DFT results

Q: What does r²SCAN give for interstitial Cu at the Σ5 (001) twist grain boundary in diamond-cubic Si (most stable interstitial site, charge +1, one solute atom per 1.48 nm²) (remark: not checked against measurements; no finite-size charge correction)?
A: The energy change on moving the solute from an interstitial site in bulk Si to the segregation site is -0.62 eV.